Sn2Pt3SeS9 in Cm, monoclinic by MACE-MPA-0+D3(BJ) (machine-learned potential) → shear modulus (VRH average) 26.59 GPa, VRH-averaged elastic modulus E 68.35 GPa, ν (Hill average) 0.285
In4N3P in Pm, monoclinic, neutral P self-interstitial (P_i), 32-atom supercell by r2SCAN meta-GGA → net μ_spin per cell 1 μB, largest local spin magnetic moment μ_spin 0.203 μB
Cu4Au2Pt3(0 0 1) in C2/m, monoclinic, thickness t = 15.6 Å by r2SCAN meta-GGA → calculated band gap E_g 0.00 eV
chalcopyrite CuAlS2 in I-42d, Hg substituting for Cu, 10% Hg by DD-RSH-CAM → calculated largest eigenvalue gap in the neighborhood of the Fermi level 2.285 eV, calculated occupied-unoccupied gap 0.854 eV, net μ_spin per cell 1 μB, largest local spin magnetic moment μ_spin 0.283 μB [experimental value: undoped CuAlS2 (chalcopyrite, I-42d): band gap 3.5 eV]
TiHfGe4(1 1 0) in C2/m, monoclinic, thickness t = 11.8 Å by HSE06 hybrid DFT → work function Φ 4.33 eV
ZnCd5Mg2S8 in Cm, monoclinic, neutral S vacancy (VS) (site 6 of 8), 32 atoms per supercell, pure elements as reference by HSE06 hybrid DFT → defect formation enthalpy ΔH_f 3.50 eV
Ca5SrS6 in C2/m, monoclinic by rev-vdW-DF2 (remark: doubtful) → electron effective mass m* 0.41 m₀
InSc3S6 in R3, rhombohedral, Sb-on-S substitution (SbS) (site 2 of 2), 1/24 substitution by DFT-LDA (remark: doubtful) → calculated largest eigenvalue gap in the neighborhood of the Fermi level 0.274 eV
In3Zr3Sc in P6_3/m, hexagonal by DFT (PBEsol) → bulk elastic modulus 89 GPa
Cd4RbP2As in R-3m, rhombohedral, neutral H in an interstitial position (H_i), 32-atom supercell by r2SCAN meta-GGA → maximum atomic displacement in the host lattice 0.413 angstrom
Ga4TeS3 in Cm, monoclinic, two-dimensional structure, 2 ML by HSE06+D3 (remark: doubtful) → ionisation energy 5.33 eV
AlAg6 in C2/m, monoclinic by r2SCAN meta-GGA → E_f -0.02 eV per atom